Calculated properties

Compound  System  Functional  Remark  Initial-state chemical shift of the O 1s binding energy from its mean in the defect-free film [eV]  O 1s BE shift (initial state only, same atom, defective minus pristine) [eV]
amorphous InGaZnO4 (cooled at 270 K/ps)  O atom (bonded to 1 Ga and 2 Zn; to 2 Ga and 2 Zn without the defect; 3.38 Å from the defect) at an O vacancy (charge +2; the missing O was bonded to 1 In and 2 Zn; nearest metals Zn at 2.6 Å, Zn at 2.7 Å, In at 3.1 Å, Zn at 3.5 Å and Ga at 3.6 Å)  r²SCAN  not checked against measurements; a learned potential made the glass; includes a lasting rearrangement of the glass; without the cell's charged background, about 0.2 eV higher per unit of positive charge; with the core hole its sign may differ  0.33  -0.62